{"formula": "monoclinic HfO2", "sg": "P21/c", "case": "In_Hf–N_O center, charge -1, spin 1/2, on the O site with 3 Hf at a mean 2.08 Å, about C1 symmetry, nucleus: O with 4 Hf at 2.14 to 2.26 Å, 2.99 Å from the atom with the most spin", "xc": "PBEsol on HSE06 geometries", "remark": "this charge is never the stable one; the sign means little, as η is near 1", "¹⁷O quadrupolar coupling constant CQ [MHz]": -0.73}
{"formula": "surface reaction COH_ads → OH_ads + C_ads at the Hf/N-terminated (100) surface of HfN", "xc": "rev-vdW-DF2", "remark": "this method missed its lab check", "Ea from the adsorbed reactant [eV]": 0.07}
{"formula": "MoP", "sg": "P-6m2", "case": "Sn diffusion via vacancies, Mo-site species + V_Mo pair, chemical-potential range cut off by elemental precipitation or spontaneous vacancies, stability against other compounds not imposed", "xc": "optB86b-vdW on r2SCAN geometries", "remark": "the same calculation in r2SCAN missed its lab check; a structure wasn't relaxed in its final electronic state; an upper bound; diffusion in real samples may be far faster", "diffusion activation energy at the equilibrium vacancy concentration under Mo-rich conditions [eV]": 5.46, "diffusion activation energy at the equilibrium vacancy concentration under P-rich conditions [eV]": 4.09}
{"formula": "sapphire (Al2O3)", "case": "C_Al–Y_Al center, charge 0, spin 1/2, about C1 symmetry, nucleus: O with 4 Al at 1.84 to 1.97 Å, 2.54 Å from the atom with the most spin", "xc": "HSE", "net p-electron spin within the atom's projector augmented-wave sphere [electrons]": 0.010}